Simulation summary

Compound & Symmetry & Method & Remark & Energy of mixing from AlBNP and AlBNSb in the P-6m2 structure [meV/atom] \\
\hline
Al3B3N3Sb2P & P-62m & vdW-DF-cx & doubtful: it includes the strain energy of another functional's geometry & -49.82 \\